Relaxed structures from a DFT study of an N vacancy near the interface of SiO2 on GaN(1-100)

They can include metastable forms and reference structures, such as a clean host or a free molecule. Learned potentials proposed many of the starting structures, and made any amorphous part.

A periodic cell (Ga80H4N79O70Si35, charge -2, net moment 1 μB), relaxed in r2SCAN:
268
Lattice="12.7344 0 0 0 10.3688 0 -0.7418 0.9081 25.2844" pbc="T T T"
N 10.888 4.728 0.403
Ga 10.902 2.754 0.604
N 4.561 4.864 0.631
Ga 1.386 8.067 0.617
N 10.846 9.914 0.646
N 1.459 10.059 0.6
Ga 1.397 2.819 0.704
N 7.703 4.633 0.689
N 1.389 4.771 0.673
Ga 7.729 8.039 0.694
Ga 10.926 7.958 0.657
Ga 4.585 2.906 0.821
Ga 4.541 8.08 0.81
N 4.615 10.038 0.828
N 7.693 10.009 0.902
Ga 7.729 2.723 0.96
Ga 12.515 0.262 1.517
Ga 9.329 5.385 1.549
Ga 12.478 5.446 1.489
N 12.505 2.212 1.579
Ga 2.952 5.499 1.624
N 9.332 7.335 1.613
N 12.542 7.401 1.583
Ga 9.343 0.235 1.736
Ga 2.979 0.305 1.71
N 9.403 2.179 1.729
N 2.974 2.256 1.695
Ga 6.159 5.447 1.663
N 2.914 7.443 1.671
N 6.152 7.391 1.679
Ga 6.143 0.287 1.847
N 6.107 2.226 1.835
N 12.493 4.809 3.344
Ga 12.503 2.849 3.438
N 9.331 4.793 3.398
Ga 12.524 8.027 3.437
N 12.524 9.992 3.376
Ga 9.374 2.844 3.54
Ga 2.95 2.876 3.532
N 2.943 4.83 3.451
N 6.134 4.815 3.484
Ga 2.929 8.039 3.514
Ga 6.148 8.014 3.531
Ga 9.341 7.988 3.468
N 9.347 9.946 3.525
N 2.956 9.998 3.503
Ga 6.14 2.867 3.62
N 6.141 9.963 3.608
Ga 10.96 0.249 4.398
Ga 1.345 0.278 4.396
N 1.343 2.231 4.399
N 7.769 2.198 4.441
N 10.96 2.199 4.421
Ga 1.314 5.441 4.407
Ga 7.755 5.433 4.389
Ga 10.934 5.435 4.358
Ga 4.528 5.452 4.414
N 1.348 7.396 4.407
N 4.532 7.399 4.417
N 7.752 7.378 4.409
N 10.943 7.39 4.372
Ga 7.764 0.241 4.464
Ga 4.532 0.258 4.471
N 4.53 2.211 4.457
N 4.536 4.796 6.229
N 7.729 4.788 6.207
N 10.899 4.79 6.16
Ga 10.944 8.041 6.229
N 1.364 10 6.217
N 10.948 9.997 6.225
Ga 4.54 2.846 6.287
Ga 7.764 2.839 6.278
Ga 1.331 2.87 6.274
Ga 10.955 2.855 6.277
N 1.284 4.816 6.25
Ga 1.362 8.038 6.255
Ga 4.532 8.011 6.279
Ga 7.748 8.009 6.263
N 4.544 9.962 6.271
N 7.751 9.961 6.271
N 2.948 2.181 7.143
Ga 9.342 5.41 7.139
N 9.352 7.373 7.138
Ga -0.206 0.267 7.201
N 6.158 2.19 7.16
N 9.346 2.189 7.173
N 12.515 2.229 7.228
Ga 2.904 5.412 7.157
Ga 6.143 5.415 7.155
N 2.943 7.369 7.188
N 6.138 7.369 7.163
N 12.522 7.476 7.157
Ga 2.944 10.6 7.176
Ga 6.146 10.602 7.17
Ga 9.358 10.612 7.162
Ga 12.371 5.51 7.394
Ga 2.982 2.792 8.979
Ga 6.178 2.826 8.998
Ga 9.358 2.815 9.022
N 3.037 4.736 8.958
N 9.255 4.744 8.955
N 6.167 4.774 8.987
Ga -0.18 7.984 9.045
Ga 6.138 7.996 9.009
Ga 9.373 8.002 8.98
N -0.191 9.937 9.003
N 2.979 9.9 8.982
N 6.153 9.943 8.984
N 9.352 9.956 8.981
Ga -0.121 2.978 9.117
Ga 2.936 7.952 9.064
Ga 11.004 5.378 9.635
Ga 1.28 5.235 9.763
N 1.465 2.041 9.895
N 4.597 2.141 9.872
N 10.932 2.153 9.93
Ga 4.567 5.41 9.882
Ga 7.757 5.388 9.931
N 7.76 7.344 9.858
N 10.939 7.373 9.94
Ga 1.406 10.505 9.945
Ga 4.552 10.555 9.909
Ga 7.748 10.605 9.875
Ga 10.962 10.588 9.905
N 7.746 2.184 9.956
N 4.555 7.36 9.988
N 1.386 7.304 10.065
Ga 1.4 2.837 11.613
Ga 7.782 8.015 11.639
Ga 4.562 2.814 11.661
Ga 10.958 2.85 11.722
N 1.397 4.803 11.696
N 4.586 4.771 11.69
N 10.928 4.794 11.679
Ga 10.961 7.972 11.745
N 4.543 9.929 11.737
N 10.958 9.924 11.728
N 7.733 9.96 11.68
Ga 7.73 2.813 11.809
N 7.792 4.754 11.796
Ga 4.578 7.994 11.846
N 1.4 9.866 11.775
Ga 1.406 7.942 11.969
N 2.968 2.197 12.536
N -0.153 2.111 12.595
N 9.358 2.139 12.639
Ga 2.988 5.383 12.633
N 6.262 7.312 12.622
N 9.328 7.4 12.645
Ga 9.348 10.572 12.587
N 6.101 2.116 12.735
Ga -0.21 5.329 12.657
Ga 6.164 5.351 12.658
Ga 9.39 5.417 12.732
Ga -0.19 10.509 12.679
Ga 6.145 10.523 12.664
Ga 2.962 10.58 12.719
N -0.244 7.283 12.894
N 3.128 7.334 13.125
H 9.392 2.424 13.62
Si 0.039 2.749 14.204
Si 2.901 2.849 14.16
O -0.213 4.326 14.202
O 2.91 4.436 14.159
O 6.004 4.388 14.202
Si 9.235 8.155 14.243
O 6.109 9.521 14.202
O 9.181 9.752 14.188
H 2.897 10.271 14.203
Si 5.756 2.816 14.326
Si 6.392 7.948 14.259
O -0.222 9.582 14.272
O 9.474 5.028 14.548
Si 12.16 8.035 14.483
O 1.504 2.307 14.786
O 4.275 2.342 14.845
Si 3.653 7.447 14.874
O 7.849 7.586 14.903
O 10.618 7.724 14.945
O 5.237 7.069 14.981
O 11.664 1.919 15.053
O 6.667 2.131 15.446
O 0.181 7.347 15.741
O 3.683 8.888 15.687
O 2.878 6.426 15.864
Si 9.369 4.723 16.116
O 7.911 4.142 16.49
Si 11.382 2.317 16.58
O 10.391 3.559 16.593
Si 7.278 2.713 16.809
O 8.259 1.496 17.148
O 9.605 5.887 17.225
O 0.039 2.754 17.269
Si 0.111 7.572 17.347
Si 3.905 9.155 17.278
O 10.798 1.064 17.423
Si 2.801 6.413 17.485
O 0.418 9.151 17.552
O 2.811 10.295 17.66
O 1.256 6.583 17.941
O 3.638 7.711 17.988
O 5.298 9.63 17.992
O 6.315 2.976 18.07
Si 9.379 1.111 18.198
O 3.432 5.099 18.183
O 11.495 7.287 18.172
Si 1.441 9.982 18.466
Si 10.121 6.551 18.595
Si 0.435 2.504 18.809
O 9.049 10.063 18.824
O 0.793 0.954 19.047
O 1.669 3.432 19.134
O 8.956 7.541 19.118
O 9.42 2.279 19.324
O 4.176 2.821 19.412
Si 3.115 4.026 19.36
Si 5.764 2.572 19.52
Si 5.638 9.857 19.586
O 1.829 9.007 19.673
O 6.065 1.026 19.831
O 11.967 2.948 19.776
Si 8.567 8.92 19.838
O 10.43 5.62 19.915
O 6.949 8.99 20.039
Si 10.599 2.42 20.429
O 4.314 9.577 20.505
O 6.418 3.426 20.74
O 3.114 4.686 20.826
Si 2.916 8.792 20.828
O 3.315 7.249 20.914
O 10.877 0.93 20.956
O 8.162 5.362 21.145
O 5.469 5.823 21.212
O 9.428 9.104 21.218
Si 9.765 5.112 21.315
O 10.093 3.529 21.483
Si 6.694 4.804 21.539
Si 3.873 5.899 21.537
O 12.064 9.017 21.776
Si 10.711 9.931 21.801
O 2.067 9.183 22.137
O 10.348 5.803 22.693
Si 0.589 9.326 22.793
O 3.469 5.816 23.111
O 0.319 10.913 23.11
O 6.701 4.69 23.158
O 10.525 10.453 23.31
O 2.628 0.925 23.844
O 8.208 11.076 23.821
O 8.261 6.618 23.923
O 5.425 11.114 23.886
Si 9.869 6.491 24.101
O 5.62 6.827 24.105
Si 6.893 5.867 24.25
O 0.554 8.464 24.152
Si 9.742 1.062 24.295
Si 1.093 1.32 24.273
O 10.089 2.628 24.362
O 0.785 2.884 24.372
Si 4.03 6.646 24.375
O 10.421 7.959 24.357
Si 4.026 1.335 24.513
O 3.483 8.134 24.511
H 7.021 8.754 24.467
Si 6.859 1.202 24.553
O 4.068 2.931 24.551
O 6.955 2.774 24.671
H 0.684 6.018 24.992

A periodic cell (Ga80H4N79O70Si35, charge -1), relaxed in r2SCAN:
268
Lattice="12.7344 0 0 0 10.3688 0 -0.7418 0.9081 25.2844" pbc="T T T"
N 10.882 4.725 0.407
Ga 10.895 2.751 0.6
N 4.549 4.861 0.637
Ga 1.38 8.063 0.613
N 10.841 9.911 0.646
N 1.453 10.054 0.604
Ga 1.391 2.815 0.701
N 7.694 4.628 0.691
N 1.382 4.767 0.678
Ga 7.722 8.036 0.692
Ga 10.92 7.956 0.653
Ga 4.577 2.903 0.819
Ga 4.533 8.077 0.81
N 4.608 10.033 0.832
N 7.687 10.005 0.904
Ga 7.722 2.719 0.957
Ga 12.509 0.259 1.51
Ga 9.319 5.383 1.538
Ga 12.47 5.444 1.483
N 12.499 2.209 1.582
Ga 2.942 5.497 1.627
N 9.325 7.332 1.616
N 12.535 7.398 1.586
Ga 9.337 0.231 1.73
Ga 2.973 0.302 1.708
N 9.397 2.175 1.729
N 2.967 2.254 1.7
Ga 6.15 5.444 1.657
N 2.905 7.44 1.677
N 6.145 7.387 1.682
Ga 6.136 0.284 1.845
N 6.1 2.223 1.837
Ga 12.497 2.847 3.433
N 9.316 4.792 3.394
N 12.483 4.807 3.351
Ga 12.517 8.027 3.431
N 12.52 9.992 3.378
Ga 9.365 2.842 3.533
Ga 2.944 2.874 3.529
N 2.926 4.829 3.468
N 6.12 4.814 3.488
Ga 2.921 8.038 3.513
Ga 6.139 8.013 3.527
Ga 9.332 7.989 3.463
N 9.341 9.947 3.526
N 2.949 9.998 3.507
Ga 6.133 2.866 3.616
N 6.135 9.961 3.611
Ga 10.914 5.439 4.334
Ga 10.954 0.247 4.39
Ga 1.34 0.277 4.393
N 1.337 2.234 4.407
N 7.763 2.2 4.443
N 10.954 2.197 4.421
Ga 1.297 5.444 4.412
Ga 7.741 5.434 4.382
Ga 4.518 5.452 4.415
N 1.337 7.396 4.413
N 4.523 7.398 4.423
N 7.744 7.379 4.412
N 10.936 7.393 4.377
Ga 7.758 0.242 4.458
Ga 4.526 0.257 4.469
N 4.523 2.211 4.461
N 10.856 4.788 6.139
N 4.517 4.794 6.239
N 7.71 4.792 6.209
Ga 10.935 8.045 6.226
N 1.359 9.995 6.22
N 10.949 10 6.227
Ga 4.537 2.842 6.286
Ga 7.756 2.842 6.273
Ga 1.332 2.872 6.267
Ga 10.944 2.851 6.264
N 1.247 4.826 6.286
Ga 1.353 8.033 6.253
Ga 4.525 8.013 6.276
Ga 7.737 8.016 6.258
N 4.539 9.964 6.275
N 7.749 9.968 6.274
Ga 9.309 5.425 7.129
N 9.344 7.386 7.142
Ga -0.205 0.271 7.192
N 2.943 2.181 7.15
N 6.155 2.193 7.164
N 9.344 2.201 7.174
N 12.515 2.24 7.228
Ga 2.895 5.414 7.159
Ga 6.128 5.421 7.155
N 2.934 7.365 7.188
N 6.13 7.373 7.165
N 12.514 7.451 7.17
Ga 2.94 10.595 7.177
Ga 6.143 10.605 7.169
Ga 9.355 10.624 7.156
Ga 12.286 5.496 7.32
Ga 3.003 2.788 8.983
Ga 6.189 2.829 8.998
Ga 9.375 2.836 9.015
N 3 4.743 8.973
N 6.164 4.78 8.99
N 9.282 4.769 8.956
Ga -0.19 8.003 9.042
Ga 6.132 8.001 9.009
Ga 9.358 8.039 8.976
N -0.18 9.95 8.998
N 2.982 9.885 8.984
N 6.158 9.949 8.985
N 9.366 9.993 8.985
Ga -0.033 2.95 9.094
Ga 2.927 7.934 9.062
Ga 10.985 5.469 9.651
N 1.496 2.031 9.919
N 4.61 2.142 9.876
N 10.998 2.224 9.902
Ga 1.291 5.173 9.871
Ga 4.56 5.41 9.89
Ga 7.76 5.399 9.929
N 7.759 7.356 9.854
N 10.927 7.42 9.938
Ga 1.421 10.495 9.949
Ga 4.556 10.551 9.911
Ga 7.75 10.62 9.875
Ga 10.982 10.628 9.896
N 7.769 2.201 9.952
N 1.355 7.245 10.042
N 4.546 7.358 9.99
Ga 7.786 8.025 11.639
Ga 1.425 2.812 11.652
Ga 4.577 2.808 11.67
Ga 10.983 2.865 11.722
N 4.593 4.766 11.692
N 10.956 4.813 11.651
N 4.551 9.926 11.738
N 7.743 9.971 11.675
N 10.966 9.953 11.714
Ga 7.742 2.823 11.809
N 1.416 4.78 11.764
N 7.806 4.764 11.788
Ga 4.585 7.992 11.85
Ga 10.963 7.999 11.751
N 1.409 9.84 11.766
Ga 1.405 7.918 11.975
N -0.14 2.107 12.601
N 2.991 2.179 12.553
N 9.381 2.154 12.623
N 6.269 7.313 12.615
N 9.335 7.412 12.639
Ga 9.355 10.585 12.587
N 6.12 2.117 12.73
Ga -0.206 5.332 12.688
Ga 3.018 5.374 12.674
Ga 6.176 5.353 12.659
Ga 9.402 5.431 12.726
Ga -0.178 10.506 12.679
Ga 6.155 10.525 12.666
Ga 2.973 10.561 12.726
N -0.246 7.284 12.895
N 3.126 7.33 13.118
H 9.419 2.438 13.605
Si 0.047 2.737 14.221
Si 2.925 2.831 14.182
O -0.223 4.313 14.213
O 2.944 4.419 14.188
O 6.012 4.384 14.194
Si 9.237 8.162 14.244
O 6.114 9.52 14.197
O 9.186 9.76 14.181
H 2.874 10.244 14.205
Si 5.776 2.811 14.33
Si 6.394 7.946 14.258
O -0.218 9.583 14.265
O 9.495 5.027 14.53
Si 12.162 8.04 14.494
O 1.517 2.299 14.789
O 4.301 2.316 14.849
Si 3.653 7.457 14.882
O 7.852 7.585 14.895
O 10.618 7.73 14.941
O 5.235 7.063 14.964
O 11.677 1.898 15.058
O 6.698 2.13 15.437
O 0.181 7.351 15.745
O 3.7 8.897 15.684
O 2.87 6.435 15.859
Si 9.384 4.722 16.105
O 7.923 4.147 16.472
Si 11.39 2.308 16.586
O 10.399 3.55 16.569
Si 7.3 2.715 16.807
O 8.282 1.498 17.14
O 9.629 5.885 17.21
O 0.046 2.758 17.266
Si 3.91 9.162 17.281
O 10.811 1.059 17.434
Si 0.112 7.58 17.357
Si 2.8 6.418 17.486
O 0.421 9.159 17.548
O 2.813 10.3 17.652
O 1.256 6.587 17.942
O 3.64 7.715 17.981
O 5.302 9.634 17.994
O 6.337 2.977 18.066
Si 9.387 1.104 18.203
O 3.434 5.102 18.174
O 11.494 7.298 18.177
Si 1.445 9.99 18.465
Si 10.123 6.549 18.592
Si 0.44 2.513 18.81
O 9.049 10.053 18.817
O 0.805 0.965 19.046
O 1.666 3.452 19.137
O 8.95 7.532 19.109
O 9.421 2.272 19.328
Si 3.123 4.024 19.35
O 4.176 2.811 19.373
Si 5.763 2.572 19.51
Si 5.641 9.857 19.591
O 1.832 9.013 19.67
O 6.065 1.028 19.831
O 11.965 2.948 19.771
Si 8.567 8.912 19.834
O 10.429 5.614 19.91
O 6.951 8.989 20.04
Si 10.602 2.416 20.431
O 4.317 9.569 20.507
O 6.396 3.437 20.734
O 3.148 4.671 20.822
Si 2.915 8.788 20.826
O 3.299 7.24 20.904
O 10.883 0.926 20.958
O 8.162 5.355 21.144
O 5.478 5.847 21.221
O 9.43 9.096 21.212
Si 9.764 5.107 21.311
O 10.097 3.525 21.485
Si 6.69 4.809 21.535
Si 3.878 5.901 21.532
O 12.062 9.008 21.777
Si 10.711 9.924 21.797
O 2.066 9.175 22.137
O 10.342 5.8 22.693
Si 0.588 9.316 22.791
O 3.466 5.816 23.107
O 0.313 10.903 23.113
O 6.696 4.689 23.157
O 10.52 10.444 23.309
O 2.622 0.918 23.848
O 8.203 11.07 23.824
O 8.256 6.618 23.934
O 5.418 11.106 23.89
Si 9.864 6.488 24.097
O 5.612 6.826 24.12
Si 6.885 5.864 24.248
O 0.551 8.456 24.154
Si 9.738 1.057 24.29
Si 1.087 1.314 24.27
O 10.087 2.622 24.364
O 0.779 2.878 24.375
Si 4.02 6.642 24.374
O 10.421 7.952 24.361
Si 4.02 1.329 24.512
O 3.469 8.128 24.517
H 7.017 8.75 24.467
Si 6.853 1.197 24.552
O 4.061 2.926 24.554
O 6.948 2.77 24.67
H 0.68 6.016 24.998

A periodic cell (Ga80H4N79O70Si35, net moment 1 μB), relaxed in r2SCAN:
268
Lattice="12.7344 0 0 0 10.3688 0 -0.7418 0.9081 25.2844" pbc="T T T"
N 10.896 4.694 0.41
Ga 10.908 2.72 0.588
N 4.579 4.833 0.627
Ga 1.397 8.032 0.607
N 10.855 9.88 0.643
N 1.469 10.022 0.598
Ga 1.41 2.784 0.681
N 7.714 4.602 0.695
N 1.402 4.737 0.665
Ga 10.936 7.926 0.652
Ga 7.743 8.008 0.697
Ga 4.599 2.874 0.798
Ga 4.554 8.053 0.811
N 4.628 10.006 0.828
Ga 7.735 2.69 0.94
N 7.701 9.977 0.902
Ga 12.525 0.225 1.492
Ga 9.34 5.353 1.543
Ga 12.485 5.41 1.465
N 12.515 2.175 1.564
Ga 2.973 5.47 1.594
N 9.347 7.301 1.629
N 12.552 7.362 1.587
Ga 9.351 0.201 1.722
Ga 2.991 0.271 1.692
N 9.408 2.145 1.718
N 2.989 2.222 1.676
Ga 6.174 5.417 1.658
N 2.923 7.411 1.677
N 6.165 7.36 1.69
Ga 6.153 0.259 1.839
N 6.116 2.198 1.833
N 12.509 4.765 3.341
Ga 12.514 2.802 3.405
N 2.978 4.797 3.432
N 9.349 4.762 3.416
Ga 12.535 7.99 3.424
N 12.531 9.952 3.369
Ga 2.975 2.841 3.495
Ga 9.373 2.809 3.512
N 6.157 4.794 3.503
Ga 2.944 8.012 3.507
Ga 6.162 7.989 3.528
Ga 9.355 7.957 3.469
N 9.353 9.914 3.523
N 2.973 9.968 3.498
Ga 6.153 2.844 3.608
N 6.153 9.939 3.612
Ga 1.353 5.413 4.33
Ga 10.953 5.403 4.338
Ga 1.356 0.224 4.368
Ga 10.967 0.197 4.378
N 1.366 2.18 4.358
N 7.779 2.179 4.448
N 10.961 2.155 4.391
Ga 4.548 5.433 4.41
Ga 7.776 5.412 4.399
N 10.963 7.35 4.392
N 1.356 7.361 4.416
N 4.543 7.378 4.43
N 7.767 7.356 4.426
Ga 4.543 0.239 4.459
Ga 7.775 0.219 4.454
N 4.541 2.195 4.459
Ga 1.375 2.809 6.191
Ga 10.938 2.805 6.211
N 1.382 4.764 6.175
N 7.771 4.782 6.248
N 10.932 4.761 6.187
Ga 10.967 7.961 6.246
N 1.375 9.931 6.208
N 10.951 9.919 6.219
Ga 4.554 2.838 6.275
Ga 7.773 2.828 6.272
N 4.558 4.793 6.256
Ga 1.365 7.971 6.263
Ga 4.547 8.014 6.271
Ga 7.763 8.006 6.261
N 4.548 9.964 6.277
N 7.763 9.958 6.279
N 12.525 2.127 7.081
N 2.95 2.19 7.145
Ga -0.203 10.564 7.137
N 6.166 2.198 7.165
N 9.364 2.188 7.181
Ga -0.206 5.287 7.194
Ga 2.941 5.428 7.151
Ga 6.169 5.431 7.158
Ga 9.375 5.417 7.166
N -0.195 7.289 7.243
N 2.957 7.379 7.213
N 6.151 7.381 7.172
N 9.366 7.367 7.166
Ga 2.945 10.602 7.16
Ga 6.154 10.609 7.162
Ga 9.372 10.598 7.155
Ga -0.222 2.902 8.86
Ga 2.939 2.861 8.962
Ga 6.168 2.856 8.989
Ga 9.367 2.859 9.016
N 2.875 4.822 8.997
N 6.172 4.81 9.003
N 9.435 4.813 9.023
Ga 6.144 8.026 9.009
Ga 9.37 8.034 8.99
N -0.204 9.967 8.979
N 2.949 9.989 8.994
N 6.146 9.979 8.988
N 9.361 9.992 8.992
Ga -0.179 8.021 9.07
Ga 2.954 8.04 9.064
N 1.334 2.223 9.836
N 4.556 2.21 9.854
N 7.754 2.237 9.942
N 10.972 2.246 9.916
Ga 7.798 5.425 9.937
Ga 4.53 5.458 9.875
N 7.768 7.375 9.863
Ga 1.365 10.608 9.927
Ga 4.547 10.615 9.902
Ga 7.743 10.646 9.87
Ga 10.962 10.637 9.9
Ga 1.244 5.508 9.96
Ga 11.042 5.468 10.011
N 4.548 7.406 9.982
N 10.943 7.418 9.968
N 1.407 7.448 10.105
Ga 1.365 2.892 11.626
Ga 7.775 8.056 11.647
Ga 4.548 2.868 11.655
N 4.556 4.825 11.678
N 4.529 9.982 11.723
N 7.723 10.002 11.67
N 10.952 9.992 11.725
Ga 7.718 2.859 11.805
Ga 10.952 2.874 11.768
N 1.353 4.849 11.754
N 7.79 4.8 11.796
N 10.908 4.816 11.848
Ga 4.572 8.047 11.847
Ga 10.957 8.043 11.79
N 1.379 9.971 11.761
Ga 1.41 8.051 12.037
N 2.944 2.252 12.508
N -0.163 2.178 12.619
N 9.343 2.174 12.629
Ga 6.146 5.401 12.644
N 6.249 7.357 12.612
Ga 9.324 10.611 12.591
N 6.091 2.164 12.706
Ga 2.986 5.438 12.661
N 9.32 7.449 12.661
Ga -0.204 10.581 12.704
Ga 2.96 10.642 12.716
Ga 6.133 10.569 12.66
Ga -0.216 5.392 12.795
Ga 9.334 5.465 12.826
N -0.245 7.351 12.925
N 3.098 7.394 13.117
H 9.377 2.455 13.611
Si 2.896 2.882 14.155
O 5.995 4.431 14.176
O 2.891 4.47 14.162
O 6.088 9.563 14.186
O 9.162 9.807 14.191
H 2.889 10.302 14.191
Si 0.038 2.781 14.255
Si 5.762 2.858 14.314
O -0.188 4.362 14.296
Si 6.369 7.991 14.259
Si 9.215 8.212 14.266
O -0.226 9.645 14.279
Si 12.147 8.107 14.529
O 9.451 5.05 14.6
O 1.513 2.315 14.781
O 4.278 2.369 14.805
Si 3.631 7.501 14.898
O 7.826 7.631 14.9
O 5.21 7.1 14.953
O 10.601 7.786 14.957
O 11.651 1.932 15.053
O 6.686 2.165 15.409
O 3.681 8.938 15.692
O 0.163 7.406 15.768
O 2.85 6.466 15.858
Si 9.355 4.719 16.171
O 7.896 4.143 16.53
Si 11.365 2.298 16.598
O 10.377 3.543 16.603
Si 7.268 2.701 16.814
O 8.244 1.476 17.133
O 0.035 2.723 17.261
O 9.619 5.888 17.252
Si 3.895 9.187 17.298
O 10.775 1.037 17.413
Si 0.094 7.613 17.389
Si 2.784 6.436 17.491
O 0.396 9.192 17.581
O 2.796 10.319 17.671
O 1.242 6.611 17.949
O 3.629 7.731 17.978
O 5.29 9.649 18.006
O 6.276 2.935 18.05
Si 9.354 1.077 18.193
O 3.417 5.115 18.171
O 11.477 7.316 18.202
Si 1.435 10.011 18.494
Si 10.119 6.55 18.632
Si 0.424 2.524 18.815
O 9.029 10.021 18.8
O 0.814 0.989 19.087
O 1.625 3.5 19.129
O 8.93 7.511 19.149
O 9.393 2.235 19.328
Si 3.099 4.03 19.343
O 4.131 2.798 19.359
Si 5.719 2.563 19.51
Si 5.627 9.857 19.608
O 11.926 2.951 19.747
O 1.821 9.018 19.684
Si 8.55 8.904 19.846
O 6.036 1.029 19.86
O 10.439 5.604 19.933
O 6.936 8.99 20.054
Si 10.581 2.392 20.422
O 4.306 9.555 20.522
O 6.363 3.447 20.713
O 3.158 4.657 20.822
Si 2.909 8.768 20.831
O 3.288 7.218 20.88
O 10.895 0.909 20.95
O 8.163 5.337 21.153
O 5.484 5.858 21.226
O 9.422 9.098 21.216
Si 9.763 5.08 21.321
O 10.076 3.494 21.484
Si 6.683 4.803 21.531
Si 3.883 5.894 21.523
O 12.061 8.978 21.771
Si 10.718 9.907 21.789
O 2.067 9.129 22.153
O 10.354 5.761 22.703
Si 0.584 9.276 22.791
O 3.48 5.81 23.101
O 0.322 10.865 23.111
O 6.688 4.673 23.156
O 10.538 10.418 23.306
O 2.637 0.881 23.844
O 8.217 11.034 23.822
O 8.271 6.59 23.939
O 5.435 11.065 23.886
Si 9.878 6.459 24.098
O 5.633 6.818 24.13
Si 6.897 5.843 24.246
O 0.545 8.416 24.156
Si 9.751 1.027 24.283
Si 1.103 1.279 24.258
O 10.097 2.592 24.358
O 0.794 2.843 24.361
Si 4.042 6.626 24.367
O 10.436 7.921 24.366
Si 6.867 1.164 24.543
Si 4.038 1.295 24.5
O 4.085 2.891 24.54
O 3.48 8.107 24.523
H 7.055 8.717 24.474
O 6.96 2.738 24.658
H 0.693 5.985 24.984
